DFT results

Task: estimate the DFT-PBEsol result for ScInN2 (C2/m) (-1% isotropic strain within the (001) plane).
Answer: strain energy E_s 3.268 meV per atom and average in-plane stress (σ_xx + σ_yy)/2 (tensile > 0) -4.236 GPa

Q: What does DFT-PBEsol give for Ca2Mg2OF6 (Pmmn) (-1% biaxial strain in the (001) plane)?
A: The strain energy E_s is 1.638 meV per atom and the average in-plane stress (σ_xx + σ_yy)/2 (tensile > 0) is -1.655 GPa.

Q: What does PET-MAD-S 1.6 (machine-learned potential) give for SnSi5C3Ge3 (P3m1) (-1% uniaxial strain parallel to [0001])?
A: The strain energy E_s is 1.259 meV per atom and the uniaxial stress σ (positive in tension) is -2.461 GPa.

Q: What does PET-MAD-S 1.6 (machine-learned potential) give for orthorhombic calcium titanium trioxide (Pnma) (-1% uniaxial strain parallel to [001])?
A: The strain energy E_s is 0.812 meV per atom and the uniaxial stress σ (positive in tension) is -2.379 GPa.

Q: What does MACE-MPA-0 (machine-learned potential) give for TiSi2TaC4 (P3m1) (-1.5% uniaxial strain parallel to [0001])?
A: The strain energy E_s is 2.648 meV per atom and the uniaxial stress σ (positive in tension) is -4.632 GPa.

Q: What does MACE-MPA-0 (machine-learned potential) give for Mn6ZnSnC2 (P4/mmm) (uniaxially strained by +3.6% along [100], zero transverse strain)?
A: The strain energy E_s is 10.77 meV per atom and the uniaxial stress σ (positive in tension) is 7.690 GPa.

Task: estimate the MACE-MPA-0+D3(BJ) (machine-learned potential) result for GeSiS4 (I-4) (+3.6% uniaxial strain parallel to [110]).
Answer: strain energy E_s 2.475 meV per atom and uniaxial stress σ (positive in tension) 0.939 GPa

Task: estimate the PBEsol+D3 result for t-tellurium (+1% isotropic strain within the (10-10) plane).
Answer: strain energy E_s 1.312 meV per atom and average in-plane stress (σ_xx + σ_yy)/2 (tensile > 0) 0.694 GPa

Q: What does r²SCAN+D3(BJ) give for 2H-stannic sulfide (P-3m1) (+2% isotropic strain within the (0001) plane)?
A: The strain energy E_s is 8.644 meV per atom and the average in-plane stress (σ_xx + σ_yy)/2 (tensile > 0) is 3.006 GPa.

Task: estimate the MEAM (force field) result for Mn2FeCo (Pmmm) (+1% biaxial strain in the (001) plane) (remark: doubtful: it relaxed to a cell whose proportions differ from the given one's by over 8%).
Answer: strain energy E_s 2.156 meV per atom and average in-plane stress (σ_xx + σ_yy)/2 (tensile > 0) 2.869 GPa

Q: What does DFT-PBEsol give for In2Ga3Sb5 (I-4m2) (+2.4% biaxial (001) strain at constant perpendicular cell length) (remark: doubtful)?
A: The strain energy E_s is 9.615 meV per atom.

Task: estimate the PET-OMAD-S (machine-learned potential) result for LuNi2B2C (lutetium nickel borocarbide) (I4/mmm) (+3.6% isotropic strain within the (110) plane).
Answer: strain energy E_s 32.16 meV per atom and average in-plane stress (σ_xx + σ_yy)/2 (tensile > 0) 13.29 GPa

Task: estimate the PET-OMAD-S (machine-learned potential) result for VNbCN (P4/mmm) (+2.4% biaxial (001) strain at constant perpendicular cell length).
Answer: strain energy E_s 23.50 meV per atom and average in-plane stress (σ_xx + σ_yy)/2 (tensile > 0) 15.32 GPa

Q: What does PET-OMat-S (machine-learned potential) give for δ′-dititanium nitride (+1.5% isotropic strain within the (001) plane)?
A: The strain energy E_s is 7.851 meV per atom and the average in-plane stress (σ_xx + σ_yy)/2 (tensile > 0) is 6.246 GPa.

Task: estimate the MACE-MPA-0 (machine-learned potential) result for Zr5CuPb3 (P63/mcm) (+0.5% isotropic strain within the (0001) plane).
Answer: strain energy E_s 0.874 meV per atom and average in-plane stress (σ_xx + σ_yy)/2 (tensile > 0) 1.256 GPa

Q: What does PET-OMat-S (machine-learned potential) give for TiMoSi4 (F222) (+4.5% uniaxial strain along [001])?
A: The strain energy E_s is 27.99 meV per atom and the uniaxial stress σ (positive in tension) is 13.64 GPa.

Task: estimate the Buckingham (force field) result for TiO2 (Fd-3m) (-2.4% biaxial strain in the (001) plane).
Answer: strain energy E_s 2.703 meV per atom and average in-plane stress (σ_xx + σ_yy)/2 (tensile > 0) -0.707 GPa

Task: estimate the PET-OMat-S (machine-learned potential) result for Hg4Zn4S7Se (P3m1) (-4.5% uniaxial strain along [0001]).
Answer: strain energy E_s 12.87 meV per atom and uniaxial stress σ (positive in tension) -3.674 GPa

Q: What does PET-MAD-S 1.6 (machine-learned potential) give for Ga3Al5As8 (P3m1) (+2.4% biaxial (11-20) strain at constant perpendicular cell length)?
A: The strain energy E_s is 12.96 meV per atom and the average in-plane stress (σ_xx + σ_yy)/2 (tensile > 0) is 3.605 GPa.

Task: estimate the DFT-PBEsol result for MgCd2SeTe2 (Cm) (+1.5% uniaxial strain parallel to [010]).
Answer: strain energy E_s 0.800 meV per atom and uniaxial stress σ (positive in tension) 0.577 GPa

Q: What does PET-OMat-S (machine-learned potential) give for Pd3Au3Sn2 (Pmm2) (-2.4% isotropic strain within the (001) plane)?
A: The strain energy E_s is 6.396 meV per atom and the average in-plane stress (σ_xx + σ_yy)/2 (tensile > 0) is -2.478 GPa.

Task: estimate the DFT-PBEsol result for Cs2Ge2Br3I3 (Cm) (-1.2% isotropic strain within the (001) plane) (remark: doubtful).
Answer: strain energy E_s 1.480 meV per atom

Q: What does PET-OMat-S (machine-learned potential) give for Ca2RuO4 (dicalcium ruthenate) (Cmce) (-1% isotropic strain within the (001) plane)?
A: The strain energy E_s is 1.589 meV per atom and the average in-plane stress (σ_xx + σ_yy)/2 (tensile > 0) is -2.022 GPa.

Task: estimate the rev-vdW-DF2 result for 2H-tungsten(IV) selenide (P63/mmc) (-0.75% isotropic strain within the (0001) plane).
Answer: strain energy E_s 1.662 meV per atom and average in-plane stress (σ_xx + σ_yy)/2 (tensile > 0) -1.713 GPa

Q: What does DFT-PBEsol give for In4AlAs5 (Cm) (+3% uniaxial strain parallel to [010])?
A: The strain energy E_s is 5.471 meV per atom and the uniaxial stress σ (positive in tension) is 2.162 GPa.

Q: What does PET-OMat-S (machine-learned potential) give for Ru2CoNiAl4 (R-3m) (+3.6% uniaxial strain parallel to [0001])?
A: The strain energy E_s is 13.25 meV per atom and the uniaxial stress σ (positive in tension) is 8.852 GPa.

Q: What does SevenNet-l3i5 (machine-learned potential) give for BiRuO3 (R3c) (+0.75% uniaxial strain parallel to [0001])?
A: The strain energy E_s is 0.137 meV per atom and the uniaxial stress σ (positive in tension) is 0.456 GPa.

Task: estimate the Stillinger-Weber (force field) result for an atomically thin sheet of WSeTe (biaxial in-plane strain ε = +2.4%).
Answer: strain energy E_s 14.69 meV per atom and mean in-plane 2D stress (positive = tensile) 2.765 N/m

Q: What does PET-OMat-S (machine-learned potential) give for MnIr3 (Cmcm) (-2% isotropic strain within the (001) plane)?
A: The strain energy E_s is 18.76 meV per atom and the average in-plane stress (σ_xx + σ_yy)/2 (tensile > 0) is -11.47 GPa.

Q: What does PET-OMAD-S (machine-learned potential) give for Pb4SeSTe2 (P4/mmm) (+4.5% shear strain between [001] and [110])?
A: The strain energy E_s is 1.842 meV per atom and the tangential stress is 0.435 GPa.

Task: estimate the DFT-PBE result for Ge3Si3N8 (C2) (uniaxially strained by +1% along [100], zero transverse strain).
Answer: strain energy E_s 1.293 meV per atom and uniaxial stress σ (positive in tension) 4.121 GPa

Q: What does DFT-PBEsol give for AgYO2 (P63/mmc) (-1.5% biaxial (11-20) strain at constant perpendicular cell length)?
A: The strain energy E_s is 7.640 meV per atom and the average in-plane stress (σ_xx + σ_yy)/2 (tensile > 0) is -4.938 GPa.